Computed values

| Formula | Symmetry | System | Functional | Remark | Result |
|---|---|---|---|---|---|
| TaRuAu | I4mm | - | HSE06 | doubtful: it includes the strain energy of another functional's geometry | E_f -0.3 eV/atom |
| Ba2CN2Br2 | C2/m | neutral Ba vacancy, 28-atom cell, from the pure elements | vdW-DF | doubtful: it includes the strain energy of another functional's geometry | formation energy E_f 8.3 eV |